First-principles data

With r2SCAN meta-GGA, we obtain for a (105)-oriented surface of Ba4Mn2TiSbO11 (I41md, tetragonal) (remark: may be polar) a surface energy σ of 0.90 J/m2.
With r2SCAN meta-GGA, we obtain for a (100)-oriented surface of YThCrCoSi4 (Pmmn, orthorhombic) a surface energy σ of 1.75 J/m2.
Calculations on the (111) surface of CoCu7 (Fm-3m) with r2SCAN meta-GGA yield a surface energy σ of 1.65 J/m2.
Calculations on a (11-1)-oriented surface of SbBr2Cl9 (P-1, triclinic) with r²SCAN+rVV10 (remark: perhaps lowered by a distortion) yield a surface energy σ of 0.14 J/m2.
With r2SCAN meta-GGA, we obtain for a (104)-oriented surface of ScMnCoSi2 (P4/nmm, tetragonal) a surface energy σ of 1.87 J/m2.
Calculations on the (100) surface of FeCo3 (P4/mmm) with r2SCAN meta-GGA yield a surface energy σ of 2.50 J/m2.
Calculations on a (10-10)-oriented surface of V5CrGa3N3 (P3m1, trigonal) with r2SCAN meta-GGA yield a surface energy σ of 1.49 J/m2.
Calculations on a (114)-oriented surface of HgGeSb2 (I-42d, tetragonal) with r²SCAN+rVV10 yield a surface energy σ of 0.55 J/m2.
With r2SCAN meta-GGA, we obtain for the (310) surface of CaCd4O5 (I4/m) a surface energy σ of 0.78 J/m2.
With r2SCAN meta-GGA, we obtain for a (101)-oriented surface of Na2CdSiO4 (I-42m, tetragonal) a surface energy σ of 1.05 J/m2.
Calculations on a (20-1)-oriented surface of Zr4V3CrAs4 (Pm, monoclinic) with r2SCAN meta-GGA yield a surface energy σ of 1.92 J/m2.
With r2SCAN meta-GGA, we obtain for a (001)-oriented surface of K2Cu2TiTe4 (P42/mcm, tetragonal) a surface energy σ of 0.25 J/m2.